Computed values

Hf2TiN2(1 0 1) surface (C2/m); r2SCAN; surface energy 2.02 J/m²
rock-salt YN (Fm-3m), (100) surface; r2SCAN; surface energy 1.13 J/m²